Formula  Space group  System  Method  Remark  Result
TiN(111) terminated by a full O layer in the next N positions, with H bound to one O in three  -  band of the symmetric Si-C stretch of CH3 bonded to Si (one mode per cell) at the reacting site after the step O-H* + SiMe3(NMe2) → O-SiMe3* + HNMe2, 0.9 nm² per periodic cell  r2SCAN+rVV10  such values missed their lab check in r2SCAN+rVV10; an idealized termination; the product may have lower forms  harmonic normal-mode frequency 632 cm^-1; harmonic frequency ω of the deuterated analog (D for H) 568 cm^-1
the reactant complex of the gas-phase ligand exchange TaH(CH3)3Cl + BH3 → TaH2(CH3)3 + BH2Cl  -  singlet  PBE0-D3(BJ)//ωB97X-D3(BJ)  not checked against measurements  H(298 K) − ΣH(free reactants, 298 K) -197.3 kJ/mol
hydroxylated α-Al2O3(0001) surface with 15.3 nm⁻² of bridging OH  -  reaction O-H* + O-Al(acac)2* → (O)2Al(acac)* + Hacac (later ligand exchange; following O-H* + Al(acac)3 → O-Al(acac)2* + Hacac; the grafted Al is bonded to one O and two OH of the surface), A_cell = 1.37 nm²  HSE06-D3(BJ)//r2SCAN+rVV10  -  calculated HOMO–LUMO gap of the thin slab before reaction (including surface states) 4.20 eV; vacuum-referenced highest occupied level of the unreacted slab -5.69 eV; slab LUMO energy relative to vacuum before the reaction step -1.50 eV; calculated band gap of the thin slab at the transition state (surface states included) 3.92 eV; calculated thin-slab band gap including surface states after the reaction and removal of any gaseous product 4.12 eV; ε_HOMO of the product slab relative to the vacuum level after removal of any volatile product -5.80 eV
low-density a-InGaZnO4 (ρ = 4.75 g/cm³)  -  O atom (bonded to 1 In and 2 Zn; 2.04 Å from the defect) at an O vacancy (charge +2; the missing O was bonded to 1 In and 3 Zn; nearest metals Zn at 2.0 Å, Zn at 2.5 Å, In at 2.5 Å, Zn at 2.9 Å and Zn at 3.2 Å)  LAK on r2SCAN geometries  such values missed their lab check; a learned potential made the glass  C_Q(¹⁷O) 4.45 MHz
Ga-doped antipolar orthorhombic Pbca ZrO2 with 12.5% Ga on the cation sites and 3.12% charge-compensating O vacancies on the O sites  -  coherent with the (001) plane of the polar phase at +2% biaxial strain, in its own most stable orientation, one SQS supercell (Zr28Ga4O62)  r2SCAN  not checked against measurements  smallest of the three pseudocubic lattice parameters 4.936 Å; intermediate pseudocubic lattice parameter 5.155 Å; length of the longest pseudocubic cell edge 5.389 Å
Si (silicon)  -  Mg interstitial defect, charge +1, spin 1/2, about Td symmetry, nucleus: Si with 4 Si at 2.34 to 2.44 Å and 1 Mg at 2.50 Å, 2.5 Å from the atom with the most spin, mean of 4 alike  r2SCAN on HSE06 geometries  probably depends on the cell's size; sensitive to the k-mesh  Voronoi spin population of the atom 0.015 electrons
H_i in a-In-Ga-O (In:Ga = 1:5)  -  realization no. 3 of the 180-atom cell, electron chemical potential at the CBM, atomic reference ½H2  DD-PBE0  a learned potential made the glass; not checked against measurements  ΔEf of OH adjacent to two trapped electrons at its lowest-energy site (q = -1) -0.12 eV
an antiparallel bilayer of MgBr2 sliding from AbC AcB to AbC BaC stacking  -  sites lettered from the bottom, anions in capitals  r2SCAN+rVV10  this method missed its lab check  domain wall (DW) width (shear type, Frenkel-Kontorova estimate) 3.65 nm
a-InZnO (In:Zn = 1:2)  -  Zn atom (bonded to 4 O; 3.83 Å from the defect) at interstitial H (charge -1; as H on metal; nearest metals Zn at 1.8 Å, In at 1.9 Å, In at 2.3 Å, Zn at 2.8 Å and Zn at 3.2 Å)  LAK on r2SCAN geometries  such values missed their lab check; a learned potential made the glass; usually not the lowest form at this charge; includes a lasting rearrangement of the glass; the sign means little, as η is near 1  electric quadrupole interaction constant C_Q(⁶⁷Zn) -10.0 MHz
amorphous multicomponent oxide with In, Ga and Zn cations in a mole ratio of 2:1:2  -  In atom (bonded to 5 O; 3.10 Å from the defect) at an O vacancy (charge +2; the missing O was bonded to 1 In, 1 Ga and 1 Zn; nearest metals Zn at 2.7 Å, Zn at 2.7 Å, Ga at 2.8 Å, In at 3.1 Å and Ga at 3.6 Å)  r2SCAN  not checked against measurements; a learned potential made the glass; includes a lasting rearrangement of the glass; without the cell's charged background, about 0.2 eV higher per unit of positive charge; with the core hole its sign may differ  initial-state In 1s core-level shift (CLS) from the mean In binding energy in the defect-free film 0.46 eV; initial-state chemical shift of the In 1s XPS binding energy from the same atom's defect-free value 0.01 eV
tetragonal Nb4N3  I4/mmm, tetragonal  vacancy-mediated migration of Pt, Nb-substitutional, in a pair with V_Nb, rich limits at Δμi = 0 or zero vacancy formation energy, whichever is reached first, without other compounds  RPBE on r2SCAN geometries  the same calculation in r2SCAN missed its lab check; diffusion in real samples may be far faster  Q with thermal equilibrium vacancies (Nb-rich limit) 4.28 eV; Q with thermal equilibrium vacancies (N-rich limit) 2.91 eV
MoCp2Cl2 adsorbed on Mo(110) precovered with 1.7 (Cp) per nm²  -  slab cell with a surface area of 1.75 nm²  RPBE//rev-vdW-DF2  the same calculation in rev-vdW-DF2 missed its lab check on clean surfaces; an adsorbed state may be short-lived; it may split as it lands  change in E_ads with respect to the pristine surface (positive = less strongly bound) 0.82 eV